Calculated properties

trigonal Co2Cd2Ge (P-3m1, trigonal) by optB88-vdW -> electronic density of states near the Fermi level (within about 0.2 eV) 0.808 states/eV per atom
tetragonal LaY4 (I4/m, tetragonal) by rVV10 -> electronic density of states near the Fermi level (within about 0.2 eV) 1.698 states/eV per atom
tetragonal AuAs (I4/mmm, tetragonal) by optB88-vdW -> electronic density of states near the Fermi level (within about 0.2 eV) 0.382 states/eV per atom, average v_F 9.840 10⁵ m/s
tetragonal Ti3AuZn2 (P4mm, tetragonal) by PBEsol -> electronic density of states near the Fermi level (within about 0.2 eV) 0.636 states/eV per atom, modulus of rigidity (Hill average) 47.49 GPa, Hill Young's modulus E_H 127.6 GPa, elastic stiffness coefficient c11 155.1 GPa, elastic stiffness coefficient c12 129.5 GPa, elastic stiffness coefficient c13 124.3 GPa
Ti2Ru3Al (P4/mmm), +3.6% biaxial strain in the (001) plane by AM05 -> electronic density of states near the Fermi level (within about 0.2 eV) 0.485 states/eV per atom, strain energy E_s 46.63 meV/atom, average in-plane stress (tensile positive) 14.68 GPa
orthorhombic Zr2Ti2CoIrSi4 (C222, orthorhombic) by PBEsol -> electronic density of states near the Fermi level (within about 0.2 eV) 0.761 states/eV per atom, spin polarization near E_F 2.53 %, modulus of rigidity (Hill average) 61.75 GPa, Hill Young's modulus E_H 165.2 GPa, maximum site-projected spin moment 0.620 μB, isotropic Poisson ratio (VRH) 0.337
hexagonal ZrAgAl (P-6m2, hexagonal), +1.5% uniaxial deformation along [0001], cell otherwise fixed by PBEsol -> electronic density of states near the Fermi level (within about 0.2 eV) 0.685 states/eV per atom, average v_F 3.638 10⁵ m/s, strain energy E_s 1.395 meV/atom, longitudinal stress in uniaxial tension (+) or compression (−) 2.007 GPa
tetragonal YNi2GeAs (I4mm, tetragonal), in the YNi2GeP lattice by PBEsol -> electronic density of states near the Fermi level (within about 0.2 eV) 0.430 states/eV per atom
monoclinic SnSTe (C2/m, monoclinic), (100) in-plane biaxial strain of -0.8% by r2SCAN -> electronic density of states near the Fermi level (within about 0.2 eV) 0.167 states/eV per atom
PdRh2Zn (I-4m2) by LAK -> electronic density of states near the Fermi level (within about 0.2 eV) 0.962 states/eV per atom, average v_F 2.330 10⁵ m/s
AgAuO2 (Cmcm) by PBEsol (remark: doubtful: it relaxed to a cell whose proportions differ from the given one's by over 8%) -> electronic density of states near the Fermi level (within about 0.2 eV) 0.111 states/eV per atom
cubic CuAgZnIn (F-43m, cubic) by PBEsol+SOC -> electronic density of states near the Fermi level (within about 0.2 eV) 0.191 states/eV per atom
TiAs (P-6m2) by r2SCAN -> electronic density of states near the Fermi level (within about 0.2 eV) 0.312 states/eV per atom, average v_F 3.546 10⁵ m/s, spin polarization near E_F 15.66 %, maximum site-projected spin moment 0.700 μB
cubic YIn (Pm-3m, cubic), in the YAg lattice by r2SCAN -> electronic density of states near the Fermi level (within about 0.2 eV) 0.366 states/eV per atom, average v_F 4.181 10⁵ m/s, Drude plasma energy ħω_p averaged over directions 3.281 eV, direction-averaged resistivity scaling figure of merit (ρ_0λ) 29.32 10⁻¹⁶ Ω m²
monoclinic V2Ga3 (C2/m, monoclinic), in the V2Al3 lattice by LDA -> electronic density of states near the Fermi level (within about 0.2 eV) 0.449 states/eV per atom
tetragonal YZrIn (I4mm, tetragonal) by r2SCAN+SOC -> electronic density of states near the Fermi level (within about 0.2 eV) 0.714 states/eV per atom, average v_F 3.782 10⁵ m/s
B1 zirconium nitride, (111) in-plane biaxial strain of +1.5% by HSE06 -> electronic density of states near the Fermi level (within about 0.2 eV) 0.280 states/eV per atom, average v_F 11.70 10⁵ m/s
cubic HfAuCuIn (F-43m, cubic) by LDA -> electronic density of states near the Fermi level (within about 0.2 eV) 0.323 states/eV per atom, average v_F 7.252 10⁵ m/s
tetragonal Zr2TaC2N (I4/mmm, tetragonal) by HSE06 -> electronic density of states near the Fermi level (within about 0.2 eV) 0.215 states/eV per atom
orthorhombic Ba2CuO3 (Immm, orthorhombic) by r2SCAN+SOC -> electronic density of states near the Fermi level (within about 0.2 eV) 0.115 states/eV per atom
tetragonal TiMo2N (P4/nmm, tetragonal) by HISS -> electronic density of states near the Fermi level (within about 0.2 eV) 0.363 states/eV per atom
tetragonal Mg4RhNi (I422, tetragonal) by r2SCAN+rVV10 (remark: doubtful) -> electronic density of states near the Fermi level (within about 0.2 eV) 0.441 states/eV per atom
Zr3NbN4 (Pmm2) by PBEsol -> electronic density of states near the Fermi level (within about 0.2 eV) 0.372 states/eV per atom
monoclinic Ta2TiGeSi5 (C2, monoclinic) by r2SCAN -> electronic density of states near the Fermi level (within about 0.2 eV) 0.232 states/eV per atom